First-principles data

With r2SCAN+rVV10, we obtain for Gd4Bi3 (space group I-43d) a largest atomic moment of 7.26 μB and a magnetisation of 1.66 T.